Computed values

| Formula | Space group | Method | Remark | Alloy formation enthalpy from the I-42m parent compounds Cu2ZnGeTe4 and Cu2ZnGeS4 [meV per atom] |
|---|---|---|---|---|
| Cu2ZnGeTe3S | No. 8 | HISS | doubtful: it includes the strain energy of another functional's geometry | 30.87 |
| Cu2ZnGeTeS3 | No. 8 | HISS | doubtful: it includes the strain energy of another functional's geometry | 39.48 |